We ran RPBE on rescaled r2SCAN geometries on a free-standing (01$\bar{1}$1) nanofilm (thickness 1.17 nm) of N1 Ta2 [No. 164] (15-atomic-layer slab, Ta-terminated on both sides, unrelaxed spacing of 0.18 Å to the subsurface N layer) (remark: this method missed its lab check on elements' work functions) and found that its work function Φ is 3.61 eV.

When OH/Ir(100) (supercell area of 1.19 nm²) is calculated with rev-vdW-DF2, the Φ(θ = 0.8 nm⁻²) is 5.65 eV, the Δq$_{Bader}$ per adsorbate (mean, negative for electron gain) at 0.8 nm⁻² is -0.40 e, the Φ(θ = 5.0 nm⁻²) is 4.91 eV, the Δq$_{Bader}$ per adsorbate (mean, negative for electron gain) at 5.0 nm⁻² is -0.42 e, the Φ(θ = 6.7 nm⁻²) is 4.62 eV and the Δq$_{Bader}$ per adsorbate (mean, negative for electron gain) at 6.7 nm⁻² is -0.42 e.

When a free-standing (111) nanofilm (thickness 0.42 nm) of Os1 Si1 [No. 221] (5 atomic layers, symmetric Si termination) is calculated with RPBE on rescaled r2SCAN geometries (remark: this method missed its lab check on elements' work functions), the work function Φ is 5.14 eV.

We ran DFT (PBEsol) on a free-standing (111) nanofilm (thickness 1.13 nm) of Pt [No. 225] (5 layers of atoms, upper face decorated with ordered oxygen adatoms at an areal density of 7.5 nm⁻²) (remark: this method missed its lab check on elements' work functions) and found that its average work function of the top and bottom surfaces is 5.91 eV.

When a free-standing 1.84 nm thick (001) film of PdSi [Pnma] (24 atomic layers, both faces Si-terminated and cut 0.73 Å above the next Pd layer) is calculated with PBEsol on rescaled r2SCAN geometries (remark: this method missed its lab check on elements' work functions), the work function Φ is 4.66 eV.

We ran PBEsol on rescaled r2SCAN geometries on a freestanding 0.43-nm-diameter nanowire oriented along the [110] direction of Mo3 Si1 [No. 223] (Mo$_{5}$Si$_{2}$ per period, 7 atoms in total) (remark: this method missed its lab check on elements' work functions; counted from a Fermi level inside its gap) and found that its work function Φ is 3.83 eV.

We ran rev-vdW-DF2//r2SCAN+rVV10 on initially bare Rh(100), after adsorbing 10.5 S per nm² (1.15 nm² cell) (remark: a rebuilt layer, which a real surface needn't reach; r2SCAN+rVV10 missed its lab check on level shifts; r2SCAN+rVV10's magnetism here may be an artefact) and found that its WF is 5.42 eV and its work function shift with respect to the unmodified surface is 0.05 eV.

When a freestanding 0.58-nm-diameter nanowire oriented along the [110] direction of Al1 Nb3 [No. 223] (Al$_{3}$Nb$_{8}$ per period, 11 atoms in total) is calculated with PBEsol on rescaled r2SCAN geometries (remark: this method missed its lab check on elements' work functions; partly reconstructed from the ideal cut), the work function Φ is 3.66 eV.

We ran r2SCAN meta-GGA on a freestanding 0.63-nm-diameter nanowire oriented along the [001] direction of Pt2 Si1 [No. 139] (Pt$_{8}$Si$_{4}$ per period, 12 atoms in total) (remark: this method missed its lab check on elements' work functions) and found that its work function Φ is 5.03 eV.

When a free-standing (10$\bar{1}$0) nanofilm (thickness 1.2 nm) of Nb1 Si2 [No. 180] (atomic layers: 17, termination: Si on both faces, as-cut spacing to next Si layer: 0.66 Å) is calculated with RPBE on rescaled r2SCAN geometries (remark: this method missed its lab check on elements' work functions), the work function Φ is 4.32 eV.

We ran RPBE on rescaled r2SCAN geometries on a free-standing (11$\bar{2}$0) nanofilm (thickness 0.68 nm) of Ru [No. 194] (5 layers of atoms, upper face decorated with ordered chlorine adatoms at an areal density of 5 nm⁻²) (remark: this method missed its lab check on elements' work functions) and found that its average work function of the top and bottom surfaces is 4.75 eV.

When initially bare TiN(100), after adsorbing 1.4 I per nm² (0.71 nm² cell) is calculated with rev-vdW-DF2//r2SCAN+rVV10, the WF is 4.78 eV and the work function shift with respect to the unmodified surface is 1.59 eV.

We ran RPBE on rescaled r2SCAN geometries on a free-standing 1.08 nm thick (0001) film of Os [P63/mmc] (5 atomic layers, with 7.7 F atoms/nm² adsorbed in an ordered layer on the top face) (remark: this method missed its lab check on elements' work functions) and found that its average work function of the top and bottom surfaces is 5.93 eV.

When a free-standing (01$\bar{1}$2) nanofilm (thickness 1.48 nm) of Al3 Pt2 [No. 164] (21-layer slab) is calculated with PBEsol on rescaled r2SCAN geometries (remark: this method missed its lab check on elements' work functions), the work function Φ is 4.74 eV.

When an Al-terminated NiAl(100) slab with adsorbed acac (1.0 nm² cell, acac: acetylacetonate) is calculated with rev-vdW-DF2, the Φ(θ = 1.0 nm⁻²) is 3.65 eV, the Δq$_{Bader}$ per adsorbate (mean, negative for electron gain) at 1.0 nm⁻² is -2.48 e, the Φ(θ = 2.0 nm⁻²) is 3.30 eV, the Δq$_{Bader}$ per adsorbate (mean, negative for electron gain) at 2.0 nm⁻² is -2.49 e, the Φ(θ = 3.0 nm⁻²) is 3.33 eV and the Δq$_{Bader}$ per adsorbate (mean, negative for electron gain) at 3.0 nm⁻² is -2.31 e.

When NH$_{2}$-covered Al-terminated Ni$_{2}$Al$_{3}$(10$\bar{1}$1) (supercell area of 1.21 nm²) is calculated with rev-vdW-DF2, the Φ(θ = 8.3 nm⁻²) is 2.42 eV, the Δq$_{Bader}$ per adsorbate (mean, negative for electron gain) at 8.3 nm⁻² is -0.88 e, the Φ(θ = 9.9 nm⁻²) is 2.63 eV and the Δq$_{Bader}$ per adsorbate (mean, negative for electron gain) at 9.9 nm⁻² is -0.86 e.

We ran RPBE on rescaled r2SCAN geometries on a free-standing (100) nanofilm (thickness 1.1 nm) of N1 Ta1 [No. 225] (5-layer slab) (remark: this method missed its lab check on elements' work functions) and found that its work function Φ is 2.80 eV.

When Nb(110) + 19.6 N/nm² (adsorbed on the bare surface) (0.92 nm² supercell) is calculated with rev-vdW-DF2//r2SCAN+rVV10 (remark: r2SCAN+rVV10 missed its lab check on level shifts), the WF is 4.89 eV and the work function shift with respect to the unmodified surface is 0.17 eV.

When Ag(100) + 12.0 O/nm² (adsorbed on the bare surface) (1.33 nm² supercell) is calculated with RPBE//r2SCAN+rVV10 (remark: a rebuilt layer, which a real surface needn't reach; r2SCAN+rVV10 missed its lab check on level shifts), the WF is 4.41 eV and the work function shift with respect to the unmodified surface is 0.36 eV.

When a rearranged form of bare C54-TiSi2(001), after adsorbing 7.7 S per nm² (1.57 nm² cell) is calculated with RPBE//r2SCAN+rVV10 (remark: a rebuilt layer, which a real surface needn't reach), the WF is 4.47 eV and the work function shift with respect to the unmodified surface is 0.17 eV.

When a freestanding 0.81-nm-diameter nanowire oriented along the [100] direction of Ni2 Si1 [No. 62] (Ni$_{16}$Si$_{8}$ per period, 24 atoms in total) is calculated with r2SCAN meta-GGA (remark: this method missed its lab check on elements' work functions; partly reconstructed from the ideal cut), the work function Φ is 4.82 eV.

We ran rev-vdW-DF2 on an adlayer of ZrCp on Al-terminated D023-ZrAl3(110) (supercell area of 2.45 nm²) and found that its Φ(θ = 2.0 nm⁻²) is 4.06 eV, its Δq$_{Bader}$ per adsorbate (mean, negative for electron gain) at 2.0 nm⁻² is 0.62 e, its Φ(θ = 2.9 nm⁻²) is 3.98 eV, its Δq$_{Bader}$ per adsorbate (mean, negative for electron gain) at 2.9 nm⁻² is 0.56 e, its Φ(θ = 3.3 nm⁻²) is 3.88 eV and its Δq$_{Bader}$ per adsorbate (mean, negative for electron gain) at 3.3 nm⁻² is 0.52 e.

When a free-standing (112) nanofilm (thickness 1.75 nm) of Nb1 P1 [No. 109] (16-atomic-layer slab, asymmetrically terminated, topmost layer Nb) is calculated with r2SCAN meta-GGA (remark: this method missed its lab check on elements' work functions; magnetic here, unlike the bulk, perhaps spuriously), the average work function of the top and bottom surfaces is 4.09 eV.

When a free-standing 0.76 nm thick (10-10) film of Ti [P63/mmc] (6 atomic layers, both faces Ti-terminated and cut 0.85 Å above the next layer) is calculated with r2SCAN meta-GGA (remark: this method missed its lab check on elements' work functions; the relaxation wasn't fully converged; magnetic here, unlike the bulk, perhaps spuriously), the work function Φ is 4.14 eV.